Calculated properties

At the r2SCAN shifted to the HSE06 gap level, orthorhombic CuKPu2S4 (Cmcm) shows a refractive index n along [100] at λ = 589 nm of 3.82, a RI at 589 nm (along b) of 2.58 and a refractive index for 589 nm light polarised parallel to the c-axis of 2.79. According to r2SCAN meta-GGA, monoclinic EuIn4 (C2/m) has a C_abs/V of a small sphere in water (400–700 nm) of 11 μm²/μm³ and a C_abs/V of a small sphere in water (700–1350 nm) of 3.8 μm²/μm³. According to HSE06 hybrid DFT, monoclinic Br6K2NpTl (P21/c) has a computed band gap of 3.63 eV. At the r2SCAN meta-GGA level, NdNiGa4 (Cmcm) shows a real permittivity ε′ at 633 nm of -3.7 and an ε2 at 633 nm of 27. At the r2SCAN meta-GGA level, orthorhombic AsMgPd2 (Cmcm) shows an interband part of Im ε(ω) at a photon energy of 3 eV of 11 and an interband part of Im ε(ω) at a photon energy of 5 eV of 6.7. According to r2SCAN meta-GGA, tetragonal Ga4YZr2 (I4/mmm) has a Ga-site Vzz of -7.08 ×10²¹ V/m², an asymmetry parameter of the electric field gradient at Ga of 0.47, a Ga NQCC (absolute value) of 29.3 MHz and a highest ν_NQR(Ga) of 15.2 MHz. According to r2SCAN meta-GGA, monoclinic Ca3Ga2Pd4 (C2/m) has a real permittivity ε′ at 633 nm of -6.6 and an ε2 at 633 nm of 7.4. At the r2SCAN meta-GGA level, Ra2InO3Cl (P4/nmm) shows an In-site Vzz of 2.84 ×10²¹ V/m², an asymmetry parameter of the electric field gradient at In of 0.00, an In NQCC (absolute value) of 53.0 MHz, a highest ν_NQR(In) of 8.84 MHz, a Cl-site Vzz of 1.58 ×10²¹ V/m² and an asymmetry parameter of the electric field gradient at Cl of 0.00. According to r2SCAN meta-GGA, Ti4Mo2C3Sb3 (C2/c) has an avg. Bader charge (Ti) of 1.50 e, an avg. Bader charge (Mo) of 0.91 e, an avg. Bader charge (C) of -1.84 e and an avg. Bader charge (Sb) of -0.77 e. According to r2SCAN+rVV10 shifted to the HSE06 gap, monoclinic C8H16MnN8O6 (P21/c) has a zero-frequency electronic refractive index of 1.66, an ε_inf of 2.75, a refractive index at a wavelength of 589 nm of 1.69, an optical birefringence (λ → ∞) of 0.322, an optical anisotropy Δn (589 nm) of 0.353 and an Abbe number (νd) of 32. According to r2SCAN meta-GGA, rhombohedral CaIr9Y2 (R-3m) has a CIE 1976 lightness of 84, a redness (a*) of 0.00, a CIELAB b* of 4 and a CIELAB chroma C* of 4. According to r2SCAN meta-GGA, rhombohedral BBa2Pd6Sn (R-3m) has a minimum palladium–boron bond distance d_min of 2.13 Å, a minimum palladium–tin bond distance d_min of 2.72 Å and a minimum barium–palladium bond distance d_min of 3.21 Å.